Calculated properties

## Ti2SrCaO6 (P4/mmm)
mBJ results
conduction-band effective mass: 0.75 m_0

## BaSrAl8 (Cmmm)
PBE results
E_form: -0.24 eV/atom

## WMo3Se2Te6 (Pm)
r2SCAN+rVV10 results
theoretical minimum direct energy gap: 0.941 eV

## NbTaV4Ti2Si8 (Amm2), -1.6% axial strain in the [100] direction
PBEsol results
N(E) within ~0.4 eV of EF: 0.621 states/eV per atom
strain-induced change in total energy: 1.062 meV per atom
axial stress under uniaxial loading (tensile positive): -0.894 GPa

## RbC8 (P6/mmm), +3% biaxial strain in the (0001) plane
r2SCAN+D3(BJ) results
N(E) within ~0.2 eV of EF: 0.230 states/eV per atom

## SnSi7 (Pm), -1.5% biaxial strain parallel to (001)
PBE results
longest Sn–X distance (X = first-shell neighbor): 2.580 Å
out-of-plane strain ε⊥ for the (001) orientation: 1.119 %

## ZnCdCl4 (C2/m), sheared by +1.5% between the [010] and [001] axes
MACE-MPA-0+D3(BJ) (machine-learned potential) results
strain-induced change in total energy: 0.320 meV per atom
τ: 0.297 GPa

## Sn2Si3Ge5 (R3m), -1.5% uniaxial strain along [1-100]
SevenNet-l3i5 (machine-learned potential) results
mean atomic volume: 24.6 Å3/atom

## ZrN (P6_3/mmc), -0.5% biaxial strain parallel to (11-20)
PBEsol results
lowest q = 0 optical phonon frequency ν_opt (minus sign if imaginary): 184.4 cm-1

## FeLaO3 (Pm-3m), at a pressure of 3 GPa
LDA results
net magnetization: 0.51 Bohr magnetons per atom
experimental value: FeLaO3 (orthorhombic perovskite, Pnma) at ambient pressure: saturation moment per atom 0.0088 μB (single crystal, in a saturating field, weak ferromagnetic moment of canted antiferromagnet)

## SnPb (Pm-3m)
PET-OMat-S (machine-learned potential) results
E_form: 0.07 eV/atom

## TiHfPb2O6 (P4mm)
PBE results
E_form: -2.39 eV/atom

## In3Au (C2/m)
PET-OMat-S (machine-learned potential) results
remark: doubtful
E_form: -0.11 eV/atom

## Sc2In2AlN5 (R3m)
PET-OMat-S+D3(BJ) (machine-learned potential) results
mean atomic volume: 11.2 Å3/atom

## Mo2SSe3 (P-3m1), +0.75% biaxial strain in the (0001) plane
r2SCAN+rVV10 results
remark: doubtful
conduction-band effective mass: 0.67 m_0

## Zn2CdS2Se (P3m1), fixed MgZn2S2Se cell
PBEsol+D3(BJ) results
mh* (harmonic average over directions): 0.289 m_0